DFT results

Within r2SCAN+U+rVV10, Br8Co2Fr3 in R-3m is found to have a formation energy of -1.22 eV/atom.
Ir3VW2 in Pmmm was studied in DFT-r2SCAN, where its formation energy equals -0.38 eV/atom.
Br6CeLiTl2 in P2_1/c was studied in r2SCAN+U, where its formation energy equals -1.64 eV/atom.
Ag3Ba4Ir in Pm was studied in DFT-r2SCAN, where its formation energy equals -0.22 eV/atom.
Within DFT-r2SCAN, Ag3Al5 in Cm is found to have a formation energy of -0.02 eV/atom.
Within r2SCAN+U+rVV10, AgCl8Mn3 in C2/m is found to have a formation energy of -1.33 eV/atom.
NiSiY2 in Amm2 was studied in DFT-r2SCAN, where its formation energy equals -0.66 eV/atom.
VMoAs2 in Pmc21 was studied in DFT-r2SCAN, where its formation energy equals -0.45 eV/atom.
BaCuP2 in P2/m was studied in DFT-r2SCAN, where its formation energy equals -0.69 eV/atom.
Co2Ga3Y in P6/mmm was studied in DFT-r2SCAN, where its formation energy equals -0.38 eV/atom.
Within r2SCAN+rVV10, AgCsS2SeZr in P2_1/m is found to have a formation energy of -1.39 eV/atom.
Ag2SbSe4Y in P2/m was studied in DFT-r2SCAN, where its formation energy equals -0.80 eV/atom.
Au2Ba6IrPt in R3 was studied in DFT-r2SCAN, where its formation energy equals -0.55 eV/atom.
Nb5Pt4Cu in P4/mmm was studied in DFT-r2SCAN, where its formation energy equals -0.54 eV/atom.
Within DFT-r2SCAN, AgO8P2Ta in C2/m is found to have a formation energy of -2.34 eV/atom.
AgC3Ti4 in P6_3/mmc was studied in DFT-r2SCAN, where its formation energy equals -0.78 eV/atom.
Br8CeKPb2 in P2/m was studied in r2SCAN+U, where its formation energy equals -1.59 eV/atom.
Pd4Cu5As in C2/m was studied in DFT-r2SCAN, where its formation energy equals -0.14 eV/atom.
LaY4Au5 in P4/mmm was studied in DFT-r2SCAN, where its formation energy equals -0.90 eV/atom.
Eu6OsO12 in R-3 was studied in DFT-r2SCAN, where its formation energy equals -2.78 eV/atom.
Within r2SCAN+rVV10, Sr3UPu2P6 in C2/m is found to have a formation energy of -1.36 eV/atom.
NpO2(IO3) in Pna21 was studied in DFT-r2SCAN, where its formation energy equals -1.81 eV/atom.
C15H10BrClO3S in P-1 was studied in r2SCAN+rVV10, where its formation energy equals -0.15 eV/atom.
GeTe2Zr6 in P-62m was studied in DFT-r2SCAN, where its formation energy equals -0.72 eV/atom.
RbBaPaO4 in I4mm was studied in DFT-r2SCAN, where its formation energy equals -3.23 eV/atom.
Mg3Zr2 in R-3m was studied in DFT-r2SCAN, where its formation energy equals 0.06 eV/atom.
Within DFT-r2SCAN, Cu2FeGa in P4/mmm is found to have a formation energy of -0.02 eV/atom.
Within DFT-r2SCAN, BLa5O13Si2 in Pm is found to have a formation energy of -3.54 eV/atom.
HgNa4Tl3 in P-4m2 was studied in DFT-r2SCAN, where its formation energy equals -0.20 eV/atom.
Within DFT-r2SCAN, ErGaS5Sr2 in Cmc2_1 is found to have a formation energy of -2.03 eV/atom.
V5Ga4 in I4/mmm was studied in DFT-r2SCAN, where its formation energy equals -0.19 eV/atom.
Within DFT-r2SCAN, IrSe2Y3 in Fddd is found to have a formation energy of -1.67 eV/atom.